With r²SCAN, we obtain for tetragonal Zr₂Pd₃Cu intermetallic [P4mm] a resistivity at 300 K of 11.0 μΩ cm. Calculations on Ti3Al [P63/mmc] with r²SCAN yield a resistivity at 300 K of 51.0 μΩ cm. In experiments on it, the resistivity is 210 μΩ cm.